First-principles data

We ran PET-OMat-S (machine-learned potential) on Na2BaNCl (space group P4/mmm) and found that its E_f is -0.78 eV atom⁻¹.